According to RPBE//r2SCAN+rVV10, a neutral Sn atom on Ge's site in H-covered Ge(111) (1.25 nm² cell) (remark: r2SCAN+rVV10 missed its lab check) has a segregation energy from the eighth atomic layer to the top atomic layer (negative if favourable) of 0.08 eV, a segregation energy from the eighth atomic layer to the second atomic layer (negative if favourable) of -0.02 eV, a segregation energy from the eighth atomic layer to the third atomic layer (negative if favourable) of -0.04 eV and a segregation energy from the eighth atomic layer to the fourth atomic layer (negative if favourable) of -0.01 eV.
At the RPBE//r2SCAN+rVV10 level, a neutral Sn atom on Si's site in H-terminated Si(111) (periodic surface cell, 1.15 nm²) (remark: r2SCAN+rVV10 missed its lab check) shows a segregation energy from the eighth atomic layer to the top atomic layer (negative if favourable) of 0.09 eV, a segregation energy from the eighth atomic layer to the second atomic layer (negative if favourable) of -0.04 eV, a segregation energy from the eighth atomic layer to the third atomic layer (negative if favourable) of -0.09 eV and a segregation energy from the eighth atomic layer to the fourth atomic layer (negative if favourable) of -0.02 eV.